With MS-B86bl, we obtain for the (010) surface of HfPd8Al2 [Immm] (10.3 Å film) a computed band gap of 0.00 eV.

Calculations on a neutral In vacancy in cubic Ba2OsInO6 [Fm-3m, cubic] (vs. pure elements, 40 atoms/cell) with GAM (remark: not the ground state; doubtful: it includes the strain energy of another functional's geometry) yield a defect formation energy of 2.82 eV.

With optB88-vdW, we obtain for hexagonal NbAuSe2 [P63/mmc, hexagonal] (remark: doubtful: it includes the strain energy of another functional's geometry) an energy of formation of -0.56 eV/atom.

With r2SCAN meta-GGA, we obtain for a neutral Zn vacancy in ZnCN2 [R-3m] (32-atom cell) a mean outward shift of the defect site's first shell of neighbours of 0.146 Å and a largest shift of a host atom of 0.152 Å.

Calculations on Ga4N2PAs [Pm] with DFT (PBEsol) yield a density of states within about 0.4 eV of the Fermi level of 0.102 states/eV per atom.

Calculations on an I dopant on a Te site (6-fold site) in hexagonal Nb3Te4 [P63/m, hexagonal] (1-in-16 replacement) with optB88-vdW yield a density of states within about 0.4 eV of the Fermi level of 0.459 states/eV per atom.

Calculations on the (10-10) surface of hexagonal Y3NiGa3Si2 [P-62m, hexagonal] (11.8 Å slab) with r2SCAN+rVV10 yield a surface energy of 1.27 J/m2.

Calculations on Pd4Au7 [P-1] with EAM (force field) yield a lowest optical phonon at the zone centre (negative if imaginary) of 50.42 cm⁻¹.

With DFT-LDA, we obtain for the (010) surface of monoclinic Ca5ZnO6 [C2/m, monoclinic] (5.0 Å slab) a computed smallest direct gap of 1.148 eV.

Calculations on the (010) surface of Ti2NiAs [P21/m] (3.6 Å film) with r2SCAN meta-GGA yield a mean distance to the nearest neighbour of 2.363 Å, a distance between the film's outermost nuclei of 2.354 Å and a shortest distance between two atoms of 2.295 Å.

Calculations on a Sb dopant on a S site (site 3 of 7) in triclinic P2S7 [P-1, triclinic] (1-in-28 replacement) with r2SCAN+D3(BJ) yield a net spin moment of the cell of 1 μB and a largest spin moment on one atom of 0.303 μB.

With HSE06 hybrid DFT, we obtain for a (001)-oriented slab of Sr2Sn (thickness ~10 Å, Eu replacing the outermost Sr atoms) a computed band gap of 0.48 eV.

Calculations on Sn5Ge7 [P-4m2] with DFT (PBEsol) yield a density of states within about 0.4 eV of the Fermi level of 0.108 states/eV per atom.

Calculations on a Ga dopant on a Pt site in tetragonal Ti2RhPtCu2Al2 [P-4m2, tetragonal] (1-in-4 replacement) with r2SCAN meta-GGA yield a lattice constant a of 4.297 Å, a lattice constant c of 6.095 Å, a mean distance from the doped site to its 8 nearest neighbours of 2.676 Å and a change in volume per atom of 0.163 %.

Calculations on the (001) surface of tetragonal K2TlVSe4 [I-42m, tetragonal] (15.3 Å slab) with HSE06 hybrid DFT yield an ionization energy of 5.92 eV.

Calculations on a neutral Ga vacancy in rhombohedral ordered Ga0.25Al0.75P0.25Sb0.75 [R3m, rhombohedral] (32-atom supercell) with r2SCAN meta-GGA yield a density of states within about 0.4 eV of the Fermi level of 0.271 states/eV per atom.

Calculations on the (001) surface of monoclinic Nb2WMo8 [C2/m, monoclinic] (20.4 Å slab) with r2SCAN meta-GGA yield a work function of 3.66 eV.

Calculations on the (100) surface of orthorhombic Zn2AlNO2 [Cmc21, orthorhombic] (14.2 Å slab) with PBEsol+D3(BJ) yield an ionization energy of 5.66 eV.

With HSE06 hybrid DFT, we obtain for the (010) surface of monoclinic BaInTaO5 [C2/c, monoclinic] (9.7 Å slab) a computed smallest direct gap of 2.583 eV.

With rev-vdW-DF2, we obtain for a sheet of SnGeS2Se2 [P21/m] (4 layers) a hole mass (harmonic mean over directions) of 0.421 m_e.

With r2SCAN meta-GGA, we obtain for a Cs dopant on a Ba site in hexagonal BaSi2 (barium disilicide) [P6/mmm, hexagonal] (with 6.25% cesium) a lattice constant a of 4.116 Å, a lattice constant c of 5.220 Å, a mean distance from the doped site to its 12 nearest neighbours of 3.622 Å and a change in volume per atom of 1.367 %.

Calculations on the (010) surface of orthorhombic ordered Mg0.5Cd0.5S [Pmmn, orthorhombic] (10.6 Å slab) with WC (remark: doubtful: it includes the strain energy of another functional's geometry) yield a surface energy of 0.50 J/m2.

With r2SCAN meta-GGA, we obtain for a neutral Ta-on-Nb antisite defect (site 2 of 2) in trigonal Ta3Nb2CrC6 [P3m1, trigonal] (vs. pure elements, 48 atoms/cell) a defect formation energy of -0.11 eV.

With DFT-LDA, we obtain for a N dopant on an O site in a sheet of CdSn2O2Br2 (with 25% nitrogen) a computed widest gap near the Fermi level of 2.053 eV and a computed gap between filled and empty levels of 0.000 eV.

Calculations on the (10-10) surface of Hf2ZnC [P63/mmc] (8.4 Å film) with DFT (PBEsol) yield a density of states within about 0.2 eV of the Fermi level of 0.691 states/eV per atom.

Calculations on a neutral S vacancy in cubic ordered ScSe0.25S0.75 [Pm-3m, cubic] (32-atom supercell) with DFT (PBEsol) yield a density of states within about 0.4 eV of the Fermi level of 0.540 states/eV per atom.

With HSE12s, we obtain for the (110) surface of tetragonal Zr2Al3 [P4/m, tetragonal] (9.4 Å slab) a computed band gap of 0.00 eV.

With DFT (PBEsol), we obtain for CsKO [C2/m] a lattice constant a of 13.37 Å, a lattice constant b of 4.104 Å, a lattice constant c of 6.995 Å, a density of 3.359 g/cm³, a mean distance to the nearest neighbour of 2.656 Å and a β of the conventional cell of 104.3 °.

With DFT (PBEsol), we obtain for rhombohedral Pb3SnS4 [R-3m, rhombohedral] a volume of 25.2 Å³/atom.

Calculations on a C dopant on a P site (3-fold site) in trigonal WNiP [P31m, trigonal] (1-in-9 replacement) with r2SCAN meta-GGA yield a density of states within about 0.4 eV of the Fermi level of 0.520 states/eV per atom.

Calculations on an As dopant on a Sn site in cubic K2NbSnO6 [Fm-3m, cubic] (1-in-4 replacement) with HISS yield a density of states within about 0.4 eV of the Fermi level of 0.262 states/eV per atom.

Calculations on a neutral Ta vacancy (8-fold site) in Ta3W2 [I4/mmm] (25-atom cell) with OFR2 yield a density of states within about 0.4 eV of the Fermi level of 0.978 states/eV per atom.